First-principles data

1. tetragonal Ag2AlLaMg (I-4m2), at the lattice parameters of MgLaCu2Al: HSEsol DOS within ~0.2 eV of EF 0.604 states/eV per atom